Compound & Symmetry & Case & Method & Remark & Result & experimental value \\
\hline
monoclinic Ru$_2$Ni$_2$Cu & C2/m & (001)-oriented surface, 16.1 Å thin film & DFT (PBEsol) & - & surface energy per unit area 3.52 J/m2 & - \\
monoclinic SnGe$_2$SiO$_8$ & Pm & - & MACE-MPA-0 (machine-learned potential) & - & average volume per atom 10.0 Å3/atom & - \\
RuPd2NiGe2 & P-4m2 & (001) surface, 13.0 Å film & DFT (LDA) & - & work function Φ 4.86 eV & - \\
6H-zinc sulfide & P6$_3$mc & (10$\bar{1}$0)-oriented surface, 10.9 Å thin film & PBE+rVV10L & - & electron affinity (EA) 4.10 eV & ZnS (phase not stated): electron affinity = 3.82 eV (300 K) \\
6R-TaS2 & R3m & neutral Ta vacancy (site 1 of 2), 24-atom cell & DFT (r2SCAN) & - & average DOS within approximately ±0.4 eV of the Fermi level 0.485 states/eV per atom & - \\
cubic trichromium silicide (Cr$_3$Si) & Fm$\bar{3}$m & - & DFT (PBEsol) & - & magnetic moment 0.24 μB/atom & - \\
monoclinic CoIrCl$_6$ & C2 & atomically thin sheet, 1L nanosheet & MACE-MPA-0 (machine-learned potential) & doubtful: it includes the strain energy of another functional's geometry & enthalpy of formation -0.64 eV per atom & - \\
HfZrC2 & P4/mmm & (110) surface, 7.0 Å film & DFT (PBE) & - & work function Φ 3.83 eV & - \\
trigonal Si$_3$GeSn$_2$ & P3m1 & - & DFT (r2SCAN) & - & average DOS within approximately ±0.2 eV of the Fermi level 0.198 states/eV per atom & - \\
KAlF4 & I-4m2 & - & PW91 & doubtful: it includes the strain energy of another functional's geometry & enthalpy of formation -3.34 eV per atom & - \\
Pb4S3Se & Cmmm & Al substituting for Pb (next to 5 S and 1 Se), under +1.5% of biaxial strain in the (001) plane ({110} on the underlying cubic axes), 25% Al & DFT (PBE) & - & average distance from the impurity site to the 6 nearest atoms 2.774 Å; relative change in volume per atom -8.850 % & - \\
GePtS2Se2 & - & Sb substituting for Se in a sheet, 1 in 12 & DFT (PBEsol) & - & lattice parameter a 3.507 Å; unit cell dimension b 6.178 Å; thickness between the outermost atoms 3.229 Å; average distance from the impurity site to the 3 nearest atoms 2.654 Å; relative change in area per atom -0.226 % & - \\
rhombohedral ZnSnTe$_3$ & R3m & (11$\bar{2}$0)-oriented surface, 8.4 Å thin film & DFT (PBE) & doubtful: it includes the strain energy of another functional's geometry & surface energy per unit area -0.01 J/m2 & - \\
rhombohedral SrAg$_4$AsSb & R3m & - & MS2 & - & average DOS within approximately ±0.4 eV of the Fermi level 0.151 states/eV per atom & - \\
B2 nickel monoaluminide & - & substitutional Ga on the Al site, substituted fraction x = 1/16 & MACE-MPA-0 (machine-learned potential) & - & energy of substitution 0.59 eV & - \\
cubic Zn$_4$S$_3$O & Pm$\bar{3}$m & - & DFT (PBEsol) & - & calculated VBM–CBM gap 0.00 eV & - \\